Simulation summary

| Formula | Case | Method | Remark | Result |
|---|---|---|---|---|
| amorphous InGaZnO4 quenched at 3 K/ps | O atom (bonded to 1 In, 1 Ga and 1 Zn; to 2 Ga and 1 Zn without the defect; 3.03 Å from the defect) at an O vacancy (charge 0; the missing O was bonded to 1 In, 1 Ga and 1 Zn; nearest metals In at 1.7 Å, Zn at 2.0 Å, Ga at 2.1 Å, Zn at 2.8 Å and Ga at 3.1 Å) | r²SCAN | such values missed their lab check; a learned potential made the glass; it may ionize in a larger cell | ¹⁷O quadrupolar coupling constant C_Q 5.49 MHz; EFG tensor asymmetry 0.38 |
| gallium zinc oxide (amorphous, 5 Ga per 1 Zn) | O atom (bonded to 3 Ga at 1.83 to 1.97 Å), defect-free quenched configuration #1 | r2SCAN with semicore states | such values missed their lab check; a learned potential made the glass | ¹⁷O quadrupolar coupling constant C_Q 3.40 MHz |
| a-InGaZnO (In:Ga:Zn = 5:1:6) | O atom (bonded to 2 In, 1 Ga and 1 Zn at 1.93 to 2.35 Å), defect-free quenched configuration #1 | r²SCAN | such values missed their lab check; a learned potential made the glass | ¹⁷O quadrupolar coupling constant C_Q 3.36 MHz; EFG tensor asymmetry 0.40 |
| a-InGaZnO (In:Ga:Zn = 1:4:1) | O atom (bonded to 1 In, 1 Ga and 1 Zn; 3.61 Å from the defect) at interstitial H (charge +1; as a hydroxyl; nearest metals In at 2.5 Å, In at 2.7 Å, Ga at 3.0 Å, In at 3.2 Å and In at 3.3 Å) | HSE06 on r2SCAN geometries | such values missed their lab check; a learned potential made the glass | ¹⁷O quadrupolar coupling constant C_Q 4.68 MHz |
| amorphous In-Ga oxide (In:Ga = 1:1) | O atom (bonded to 1 In and 2 Ga at 1.93 to 2.18 Å), defect-free, quenched sample 1 | r²SCAN | such values missed their lab check; a learned potential made the glass | ¹⁷O quadrupolar coupling constant C_Q 4.86 MHz; EFG tensor asymmetry 0.45 |
| a-InGaZnO (In:Ga:Zn = 5:1:3) | O atom (bonded to 2 In and 1 Zn; 3.10 Å from the defect) at interstitial H (charge -1; as H on metal; nearest metals In at 1.9 Å, In at 2.1 Å, Ga at 2.2 Å, Zn at 3.0 Å and Zn at 3.1 Å) | LAK on r2SCAN geometries | such values missed their lab check; a learned potential made the glass; usually not the lowest form at this charge | ¹⁷O quadrupolar coupling constant C_Q 4.16 MHz |